With PET-OMat-S (machine-learned potential), we obtain for Pb3 Se3 Sn1 Te1 [R3m, #160] (-1% equibiaxial strain in (0001)) a softest optical mode frequency at q = 0 (negative if unstable) of 19.85 cm^-1.
Calculations on Al4 Ni1 Sn1 [P4/mmm, #123] with r²SCAN yield a softest optical mode frequency at q = 0 (negative if unstable) of 109.6 cm^-1.